DFT results

formula & case & functional & remark & result \\
\hline
thermal ALD of RuSi on Ru/Si-terminated CsCl-type RuSi(110) from Ru(acac)3, then SiH3CH3 & doses: 10 Pa for 2 s then 100 Pa for 10 s, with 5 s purges, acac: acetylacetonate & a mean-field microkinetic model on rev-vdW-DF2 (worse than guessing on published processes) & this model missed its lab check; the model has no sink for the precursor's carbon, so any that stays limits growth; saturation is unsure, as dense layers rebuild the surface; no growth of RuSi, with solid SiO2 favoured; that may be false, as this functional puts deposition too far uphill & net number of Ru atoms deposited per unit area per cycle at 200 °C 0.00 atoms/nm²; net number of Si atoms deposited per unit area per cycle at 200 °C 0.00 atoms/nm²; net number of Ru atoms deposited per unit area per cycle at 300 °C 0.00 atoms/nm²; net number of Si atoms deposited per unit area per cycle at 300 °C 0.00 atoms/nm²; net number of Ru atoms deposited per unit area per cycle at 400 °C 0.00 atoms/nm²; net number of Si atoms deposited per unit area per cycle at 400 °C 0.00 atoms/nm² \\
thermal atomic layer deposition of ruthenium on the Ru(0001) surface with Ru(tmm)(CO)$_3$ followed by O$_2$ and then H$_2$ & doses: 10 Pa for 2 s then 100 Pa for 10 s then 100 Pa for 10 s, with 5 s purges, tmm: trimethylenemethane & a mean-field microkinetic model on rev-vdW-DF2 (worse than guessing on published processes) & this model missed its lab check; the model has no sink for the precursor's carbon, so any that stays limits growth; self-limited growth & net number of Ru atoms deposited per unit area per cycle at 100 °C 2.5 atoms/nm²; net number of Ru atoms deposited per unit area per cycle at 200 °C 3.8 atoms/nm²; net number of Ru atoms deposited per unit area per cycle at 300 °C 3.9 atoms/nm² \\